phonons alone in r²SCAN, at 300 K run on Nb2CP MAX phase finished: electronic mean free path ℓ at T = 300 K calculated with r²SCAN = 7.3 nm
phonons alone in r²SCAN, at 300 K run on Lu2PtZn in Fm-3m finished: electronic mean free path ℓ at T = 300 K calculated with r²SCAN = 7.0 nm
phonons alone in r²SCAN, at 300 K run on Mg2IrSi in P63/mmc, #194 finished: electronic mean free path ℓ at T = 300 K calculated with r²SCAN = 24.0 nm
phonons alone in r²SCAN, at 300 K run on HoNiSi3 in Cmmm, #65 finished: electronic mean free path ℓ at T = 300 K calculated with r²SCAN = 8.4 nm
phonons alone in r²SCAN, at 300 K run on CsBaAu4 in P6/mmm finished: electronic mean free path ℓ at T = 300 K calculated with r²SCAN = 12.9 nm
phonons alone in r²SCAN, at 300 K run on ZrBeB in P-6m2, #187 finished: electronic mean free path ℓ at T = 300 K calculated with r²SCAN = 7.8 nm
phonons alone in r²SCAN, at 300 K run on BiThTe in P4/nmm, #129 finished: electronic mean free path ℓ at T = 300 K calculated with r²SCAN = 8.9 nm
phonons alone in r²SCAN, at 300 K run on BaRu2Sb2 in I4/mmm finished: electronic mean free path ℓ at T = 300 K calculated with r²SCAN = 8.9 nm
phonons alone in r²SCAN, at 300 K run on RuRhAl2 in Fm-3m, #225 finished: electronic mean free path ℓ at T = 300 K calculated with r²SCAN = 41.8 nm
phonons alone in r²SCAN, at 300 K run on LiBaAuBiAs in P4/nmm, #129 finished: electronic mean free path ℓ at T = 300 K calculated with r²SCAN = 8.5 nm
phonons alone in r²SCAN, at 300 K run on Pt3HgGa2 in P6/mmm, #191 finished: electronic mean free path ℓ at T = 300 K calculated with r²SCAN = 13.8 nm
phonons alone in r²SCAN, at 300 K run on Sc2B3H in R-3m, #166 finished: electronic mean free path ℓ at T = 300 K calculated with r²SCAN = 10.2 nm
phonons alone in r²SCAN, at 300 K run on tetragonal LaC2 finished: electronic mean free path ℓ at T = 300 K calculated with r²SCAN = 8.4 nm
phonons alone in r²SCAN, at 300 K run on MgAg2In in Fm-3m, #225 finished: electronic mean free path ℓ at T = 300 K calculated with r²SCAN = 21.7 nm
phonons alone in r²SCAN, at 300 K run on CaRu2As2 in I4/mmm, #139 finished: electronic mean free path ℓ at T = 300 K calculated with r²SCAN = 9.7 nm
phonons alone in r²SCAN, at 300 K run on ThBiPo in P4/nmm, #129 finished: electronic mean free path ℓ at T = 300 K calculated with r²SCAN = 9.1 nm
phonons alone in r²SCAN, at 300 K run on ScMgAu3 in I4mm finished: electronic mean free path ℓ at T = 300 K calculated with r²SCAN = 9.7 nm
phonons alone in r²SCAN, at 300 K run on La3Mg2Be2Si4 in Pmmm finished: electronic mean free path ℓ at T = 300 K calculated with r²SCAN = 5.2 nm
phonons alone in r²SCAN, at 300 K run on Sc2RuAg3 in P4/mmm, #123 finished: electronic mean free path ℓ at T = 300 K calculated with r²SCAN = 14.4 nm
phonons alone in r²SCAN, at 300 K run on Pd2CuIn in I4/mmm, #139 finished: electronic mean free path ℓ at T = 300 K calculated with r²SCAN = 32.6 nm
phonons alone in r²SCAN, at 300 K run on rock-salt TiN in Fm-3m finished: electronic mean free path ℓ at T = 300 K calculated with r²SCAN = 3.8 nm
phonons alone in r²SCAN, at 300 K run on SrCu in P63/mmc, #194 finished: electronic mean free path ℓ at T = 300 K calculated with r²SCAN = 18.2 nm
phonons alone in r²SCAN, at 300 K run on CeOsPN in P4/nmm, #129 finished: electronic mean free path ℓ at T = 300 K calculated with r²SCAN = 9.7 nm
phonons alone in r²SCAN, at 300 K run on LiNiGa2 in Fm-3m, #225 finished: electronic mean free path ℓ at T = 300 K calculated with r²SCAN = 14.3 nm